{"compound": "B-O5Ta2", "system": "Sb_Ta defect", "method": "HSE06 hybrid DFT", "remark": "this charge state isn't settled", "dNN(Sb–O) at q = +2 [Å]": 1.88, "Δr(Sb) from the lattice site, q = +2 [Å]": 0.21}